We ran RPBE-D3//r2SCAN+rVV10 on adsorbed SiCl4 on unpassivated Si(100) with a p(2×2) buckled-dimer reconstruction (coverage 0.85 per nm², reacted: split into SiCl3 (on Si) and Cl (on Si), 1 Si-Cl bond opened) (remark: the same calculation in r2SCAN+rVV10 missed its lab check; other products may be lower) and found that its energy of reactive adsorption from the gas phase, negative for exothermic adsorption is -2.34 eV.